Simulation summary

Q: What does HISS give for N on Si's site near the interface of SiO2 on Si(001) (model 2) (8.3 Å into the Si from interface 1) (remark: one site in one model; shallow levels aren't counted)?
A: The equilibrium charge state at EF = E_VBM of Si is 1 e and the charge state of lowest formation energy at the Si conduction band minimum is -1 e.

Q: What does rev-vdW-DF2 give for CH3 on the Al-terminated (110) surface of Al3Ti precovered with 10.0 Cl/nm² (A = 1.4 nm²) (remark: this method missed its lab check on clean surfaces; the surface itself rearranges; the layer rearranges into a lower form than its reference; an adsorbed state may be short-lived; may include a further rebuilding of the surface)?
A: The surface binding energy of the adsorbate, Eb (negative if bound) is -1.25 eV and the adsorption energy difference from the bare surface (positive if weaker) is 0.68 eV.

Task: estimate the PBEsol on rescaled r2SCAN geometries result for helium in an interstitial position in AuAl2 intermetallic [Fm-3m] (most favorable site, He coordination: 8 Al + 6 Au, reference state: He(g)) (remark: not checked against measurements).
Answer: E_sol (no ZPE) 0.94 eV and solution energy with zero-point vibrational energy (ZPVE) evaluated at the r2SCAN level 1.03 eV

Q: What does DFT-HSE06 give for interstitial As in ferroelectric LiTaO3 [R3c] (remark: the guest may have taken a host atom's site)?
A: The shortest As–O bond length, q = +5 is 1.81 Å.

Task: estimate the LAK on r2SCAN geometries result for an O atom (bonded to 3 In and 1 Ga at 1.86 to 2.28 Å) in a-InGaZnO (In:Ga:Zn = 10:1:1) (melt-quench model no. 7, without defects) (remark: such values missed their lab check; a learned potential made the glass).
Answer: ¹⁷O quadrupole coupling constant (C_Q) -2.14 MHz

Task: estimate the RPBE ΔSCF on r2SCAN+rVV10 geometries result for a surface Au atom (bonded to 9 Au, and to Si of the adsorbate; 0.1 Å above the adsorbate-free surface's top heavy atom) beside the adsorbed product of the step SiH4 → SiH3* + H* on uncovered (111) face of gold (adsorption density 0.86 nm⁻²) (remark: its lab check passed, but had no case like this; the real surface's full reconstruction is left out; the product may have lower forms).
Answer: Au 4f7/2 binding energy (referenced to the Fermi level, calibrated to one measured line) 84.23 eV and Au 4f7/2 core-level shift with respect to the substrate line 0.29 eV

Task: estimate the PW6B95-D3(BJ)//ωB97X-D3(BJ) result for the gas-phase protolysis Nb(CH3O)5 + N2H4 → Nb(NH2NH)(CH3O)4 + CH3OH (remark: the same calculation in ωB97M-V missed its lab check on transition metals' reaction enthalpies).
Answer: enthalpy of reaction at 298 K 25.0 kJ mol⁻¹

Q: What does r2SCAN+rVV10 give for initially clean ZrN(100) with 1.2 nm⁻² of N replaced, each by 3 F (cell area 0.84 nm²)?
A: The vacuum level relative to the Fermi level is 3.55 eV and the Φ(modified) − Φ(unmodified) is 1.26 eV.

Q: What does HISS give for Ag on In's site in bixbyite In2O3 [Ia-3] (on the In site with 6 O neighbours at a mean 2.18 Å, net spin 1 μB at charge +1 and 0 μB at charge 0, in a metastable form at charge 0) (remark: such values missed their lab check)?
A: The Franck–Condon energy EFC in final charge state +1, from the ground-state geometry of initial charge state 0 is 0.90 eV, the Huang–Rhys factor S for relaxation in charge state +1 from the geometry of charge state 0 is 23, the effective vibrational energy ħΩ of the charge +1 state along the +1/0 configuration coordinate is 35 meV, the Franck–Condon energy EFC in final charge state 0, from the ground-state geometry of initial charge state +1 is 1.04 eV, the Huang–Rhys factor S for relaxation in charge state 0 from the geometry of charge state +1 is 29 and the effective vibrational energy ħΩ of the charge 0 state along the +1/0 configuration coordinate is 31 meV.

Q: What does rev-vdW-DF2 give for Mo((CH3)3CN)2(N(CH3)2)2 adsorbed on Mo(321) precovered with 5.4 CH3 per nm² (A = 1.67 nm²) (remark: the layer rearranges into a higher form than its reference, and a lower one may exist; an adsorbed state may be short-lived; the search may have missed a lower arrangement of the layer)?
A: The nearest-neighbour distance from adsorbate Mo to surface Mo is 2.51 Å, the nearest surface Mo distance from adsorbate N is 2.06 Å, the longest C-C bond length in the adsorbate is 1.55 Å, the longest Mo-N bond length in the adsorbate is 2.18 Å and the longest C-N bond length in the adsorbate is 1.52 Å.

Q: What does B2GP-PLYP-D3(BJ)//ωB97X-D3(BJ) give for the gas-phase ion-pair formation e⁻ + VCpF → VF⁺ + Cp⁻ + e⁻ (remark: not checked against measurements)?
A: The Eth (thermochemical, 0 K) is 10.12 eV.

Q: What does rev-vdW-DF2 give for cyclo[CCCHCHCHCH] adsorbed on Ru/Si-terminated CsCl-type RuSi(110) precovered with 12.3 Si per nm² (A = 0.97 nm²)?
A: The net adsorbate charge (Bader partitioning of the electron density) is -1.37 e, the ΔWF on adsorption is -0.38 eV and the maximum harmonic vibrational wavenumber of the adsorbate is 3095 cm^-1.

Q: What does DFT-HSE06 give for an aluminum substitutional on zirconium neighboring a nitrogen substitutional on oxygen in ordered Hf0.5Zr0.5O2 [Pc] (polar orthorhombic phase, Hf and Zr in alternate (001) planes, charge +1, spin 1/2, on the O site with 1 Hf and 2 Zr at a mean 2.11 Å, about C1 symmetry, nucleus: O with 1 Al at 1.92 Å and 2 Hf at 2.06 to 2.13 Å, 2.68 Å from the atom with the most spin)?
A: The net p-electron spin within the atom's projector augmented-wave sphere is 0.013 electrons.

Task: estimate the DFT-PBEsol result for the band of the skeletal bend at N bonded to two C and two Ru (mixed with the antisymmetric Ru-N stretch of N bonded to two C and two Ru; skeletal bend at Ru bonded to N and 9 Ru; the lower in wavenumber of 2 such; one mode per cell) at the reacting site after the step SiMe3* → SiMe2* + Me* (earlier: SiMe3(NMe2) dissociates at its bond to NMe2) on uncovered (0001) face of ruthenium (simulation cell of 1.0 nm²) (remark: not checked against measurements; the product may have lower forms).
Answer: absolute IR intensity A per cell (E-field perpendicular to the surface) 0.1 km/mol

Task: estimate the RPBE//r2SCAN+rVV10 result for the removal of one surface atom as GaCl3(g) on NH2/H-terminated GaN(10-10) (NH2 on every top Ga, H on every top N) with 8.1 HCl nm⁻² adsorbed (cell area 0.99 nm²) (remark: not checked against measurements; an upper bound).
Answer: E_removal (easiest site found, any ligands from the surface) 2.01 eV

Task: estimate the HSE06 on r2SCAN+rVV10 geometries result for antipolar Pbca-HfO2 with 1.56% O-site vacancies that are not charge-compensated (Hf32O63 supercell in its lowest-energy orientation, clamped to the 0% biaxially strained (001) plane of the polar phase) (remark: not checked against measurements).
Answer: energy difference from the polar Pca2_1 film, E − E_film(Pca2_1) -12.3 meV per formula unit